First-principles data

| Compound | Space group | Functional | Volume [Å³ per atom] |
|---|---|---|---|
| Ba3 Li1 O6 Ta1 | R-3c | DFT-r2SCAN | 16.1 |
| K2 O8 S2 Sn1 | R-3m | DFT-r2SCAN | 13.8 |